DFT results

Q: What does harmonic transition-state theory on rev-vdW-DF2 give for the reaction MoCp(CO)2(NO)* → MoCp(CO)2* + NO* on Mo(321) precovered with 10.8 O per nm² (periodic surface cell of 1.67 square nanometres) (remark: this method missed its lab check on clean surfaces' barriers; may be too fast, as any rise to the separated fragments isn't counted)?
A: The lg(k$_{fwd}$/s⁻¹) at 200 °C is 5.4, the lg(k$_{fwd}$/s⁻¹) at 300 °C is 6.8, the lg(k$_{fwd}$/s⁻¹) at 400 °C is 7.7 and the common logarithm of the reaction probability per surface collision from the gas phase at 300 °C, layer blocking not included is 0.0.

Task: estimate the harmonic transition-state theory on RPBE//rev-vdW-DF2 result for the reaction Rh(CH2CHCHCH2)(Cp)* → Rh(CH2CHCCH2)(Cp)* + H* on Rh(111) precovered with 12.7 H per nm² (periodic surface cell of 1.57 square nanometres) (remark: an adsorbate's ring lies on the surface, and has nearly left its metal; an adsorbed state may be short-lived; the barrier may be too high, as the path starts above the reactants' lowest state; may be too fast, as any rise to the separated fragments isn't counted; the reactant is unbound in this method, so this means little).
Answer: lg(k$_{fwd}$/s⁻¹) at 200 °C -3.2, lg(k$_{fwd}$/s⁻¹) at 300 °C -0.4 and lg(k$_{fwd}$/s⁻¹) at 400 °C 1.6